Calculated properties

* Ag5Se2Cl in C2/m, No. 12: hybrid DFT (HSE06) CBM effective mass 0.24 m₀
* AgCl3 in R-3m: GFN1-xTB (tight binding) shear modulus (VRH average) 4.20 GPa, E_VRH 12.13 GPa, C11 32.80 GPa, C12 24.51 GPa, C13 49.71 GPa
* BiVCl6 in R-3, No. 148, -1% uniaxial strain along [0001]: DFT (LDA) calculated energy gap 0.00 eV
* Zr2CoNi in Amm2, No. 38, -3% uniaxial strain along [001]: DFT (PBEsol) calculated energy gap 0.00 eV